First-principles data

| Crystal | Space group | System | Method | Lowest optical phonon at the zone centre (negative if imaginary) [cm⁻¹] |
|---|---|---|---|---|
| rutile stannic oxide | P42/mnm | -0.75% (110) biaxial strain | PBEsol | 92.46 |